Calculated properties

We ran r²SCAN on the recoil ejection of AlF from the surface of rearranged form of amorphous Al2O3 with F, then modified (O replaced by 2 F: 5.4 per nm²) (kick along the outward normal to the group AlF as a whole with ligands that it shared with its neighbours, which has 1 Al-O, 3 Al-F and 1 F-Al bonds to the surface and whose Al lies 2.14 Å below the highest atom, 1.11 nm² cell at 0 K) (remark: a learned potential made the glass) and found that its average QTAIM charge of the Al atoms directly bonded to it before the impulse is 2.52 e, its average QTAIM charge of the F atoms directly bonded to it before the impulse is -0.87 e and its average QTAIM charge of the O atoms directly bonded to it before the impulse is -1.62 e.